Task: estimate the DFT-HSE06 result for the (110) face of zirconium nitride (Zr6N5) (space group C2/m) (4.6 Å thick).
Answer: density of states within about 0.2 eV of the Fermi level 0.504 states/eV per atom

Task: estimate the EAM (force field) result for the Co-Pt-Ni compound Co4PtNi3 (space group R3m).
Answer: elastic constant C44 56.77 GPa, Poisson's ratio (Hill average) 0.344, longitudinal speed of sound in a polycrystal 4.905 km/s, transverse speed of sound in a polycrystal 2.395 km/s and elastic Debye temperature 354.7 K

Q: What does DFT-HSE06 give for KCrS2 (space group P-3m1)?
A: The theoretical band gap is 2.4 eV.

Q: What does PET-MAD-S 1.6 (machine-learned potential) give for the (10-10) surface of Ba2NF (space group R-3m) (5.7 Å film)?
A: The surface energy is 0.6 J/m2.

Q: What does DFT-PBEsol give for the (10-10) face of Ag-Cu compound Ag5Cu4 (space group P31m) (8.3 Å thick)?
A: The surface energy is 1.3 J/m2.

Q: What does DFT-r2SCAN give for LaW2Si2C (space group P4/mmm)?
A: The density of states within about 0.4 eV of the Fermi level is 0.402 states/eV per atom.

Q: What does DFT-PBEsol give for Cd substituting for Al (next to 1 Al and 4 Au) in Ba2Au2Al6Si3 (space group I4mm) (1 in 12)?
A: The substitution energy is 0.6 eV.

Task: estimate the vdW-DF-cx result for barium calcium titanium fluoride (Ba2CaTi3F18) (space group Immm) (remark: doubtful).
Answer: electron effective mass 8.89 m_e

Q: What does r2SCAN+SOC give for the (0001) surface of Ni3Sn-type La3Al (space group P63/mmc) (5.4 Å film)?
A: The work function is 3.1 eV.

Q: What does DFT-PBEsol give for the (100) face of Mg-Ir-Cu compound Mg3Ir2Cu (space group Cmmm) (6.4 Å thick)?
A: The work function is 4.2 eV.

Q: What does DFT-HSE06 give for the (110) face of protactinium chloride (PaCl4) (space group I41/amd) (11.7 Å thick)?
A: The theoretical band gap is 1.7 eV.

Q: What does v2-sregTM give for the (101) surface of Mn2FeAl3 (space group P4/mmm) (10.8 Å film)?
A: The density of states within about 0.2 eV of the Fermi level is 0.719 states/eV per atom, the spin polarisation near the Fermi level is -48.87 % and the largest spin moment on one atom is 3.593 μB.

Task: estimate the DFT-r2SCAN result for the (10-10) surface of Y2Pt4InGa (space group P-3m1) (11.5 Å film).
Answer: surface energy 1.7 J/m2

Task: estimate the DFT-HSE06 result for the (110) surface of Cr3Pd2 (space group I4/mmm) (3.9 Å film) (remark: doubtful: the cells may be in different spin or electronic states, so their differences needn't come from the stated change).
Answer: work function 4.9 eV

Q: What does DFT-r2SCAN give for the neutral point defect Zn_Hg in cadmium mercury zinc telluride (CdHg2ZnTe4) (space group P-42m) (32-atom host supercell, chemical potentials taken from the elemental phases)?
A: The formation energy is -0.7 eV.

Q: What does DFT-HSE06 give for the neutral point defect La_Pd (site 1 of 3) in La-Pt-Pd compound La2PtPd5 (space group Pbam) (32-atom host supercell, chemical potentials taken from the elemental phases) (remark: doubtful: it includes the strain energy of another functional's geometry)?
A: The formation energy is 1.8 eV.

Task: estimate the DFT (LDA) result for Ga6Al9AsP11Sb3 (space group C2).
Answer: theoretical widest gap near the Fermi level 0.798 eV and theoretical gap between filled and empty levels 0.798 eV

Task: estimate the DFT-PBEsol result for Rb6Zn3PTe5 (space group P-1) (widely separated impurity pair).
Answer: net spin moment of the cell 2 μB, largest spin moment on one atom 0.379 μB and interaction energy of the pair (negative for attraction) 0.010 eV

Q: What does SevenNet-l3i5 (machine-learned potential) give for the Rh-Pt compound RhPt4 (space group I4/m)?
A: The shear modulus (Hill average) is 62.92 GPa, the Young's modulus (Hill average) is 173.5 GPa, the elastic constant C11 is 308.2 GPa, the elastic constant C12 is 195.1 GPa, the elastic constant C13 is 212.8 GPa and the elastic constant C33 is 288.2 GPa.

Task: estimate the PBEsol+DMFT result for the point defect Cr_Cu in chalcopyrite CuBSe2 (1-in-8 replacement).
Answer: largest lasting moment of a d shell in the paramagnet 4.637 μB and largest instantaneous moment of a d shell 4.678 μB

Task: estimate the DFT-HSE06 result for the neutral point defect H_i in In2Ga4P3As3 (space group P-4m2) (24-atom host supercell, chemical potentials taken from the elemental phases) (remark: doubtful: it includes the strain energy of another functional's geometry).
Answer: formation energy 1.8 eV

Q: What does rVV10 give for Cl substituting for Se (3-fold site) in Sb6Se4Te5 (space group C2/m) (1 in 12)?
A: The lattice constant a is 20.19 Å, the lattice constant b is 4.326 Å, the lattice constant c is 14.05 Å, the mean distance from the doped site to its 3 nearest neighbours is 3.048 Å and the change in volume per atom is 0.919 %.

Q: What does DFT-HSE06 give for the neutral point defect Vac_Si in MgZnSiO4 (space group C2/m) (28-atom host supercell, chemical potentials taken from the elemental phases) (remark: doubtful: it includes the strain energy of another functional's geometry)?
A: The formation energy is 13.9 eV.

Task: estimate the HLE17 result for Mg3Cd3SSe5 (space group Cm).
Answer: hole mass (harmonic mean over directions) 0.612 m_e

Q: What does DFT-PBEsol give for the (110) face of Co-Cu-Al compound Co3CuAl4 (space group P4/mmm) (4.0 Å thick)?
A: The density of states within about 0.2 eV of the Fermi level is 1.148 states/eV per atom.

Q: What does PET-OMat-S (machine-learned potential) give for the neutral point defect Vac_Mn in Mn-Au compound MnAu2 (space group Pnma) (gold-rich, 24 atoms/cell)?
A: The formation energy is 0.4 eV.

Task: estimate the DFT-PBEsol result for tantalum vanadium oxide (Ta2VO6) (space group Cm).
Answer: formation energy -2.7 eV/atom

Task: estimate the DFT-HSE06 result for a neutral Al vacancy in LiAlSe2 (space group Pna21) (32-atom cell, from the pure elements).
Answer: formation energy 5.6 eV

Task: estimate the r2SCAN+SOC result for the (101) face of LaRhAsF (space group P4/nmm) (10.9 Å thick).
Answer: surface energy 1.0 J/m2

Q: What does MACE-MPA-0 (machine-learned potential) give for In2SnTeO8 (space group Cmmm)?
A: The formation energy is -1.6 eV/atom.

Task: estimate the DFT-HSE06 result for the (010) face of palladium silicide (Pd13Si2) (space group P-1) (12.0 Å thick).
Answer: work function 4.7 eV

Q: What does DFT-PBEsol give for the (100) surface of AlB2P2As (space group I-4m2) (5.2 Å film) (remark: doubtful: the cell's symmetry or starting geometry may have kept it from a lower structure)?
A: The theoretical band gap is 0.0 eV.